Simulation summary

Formula, Symmetry, Method, Formation enthalpy [eV/atom]
tetragonal Be1 F4 Na2, I4̄2m, DFT (PBEsol), -2.93